Ca-substituted wurtzite GaN, 18.8% on cation sites, with 6.25% of N sites vacant to compensate, unstressed, disorder represented by a single Ga39Ca9N45 quasirandom cell by HSE06 (remark: not checked against measurements) → static relative permittivity εr normal to c at constant strain 10.58, ε∥(0) for E ∥ c at fixed strain 11.66